First-principles data

With r²SCAN+rVV10, we obtain for POF3 (P-3m1) a solid's zero-point energy above the free molecule's of 3.2 kJ/mol and an entropy of sublimation at 150 K and 1 bar of 177 J/(K mol).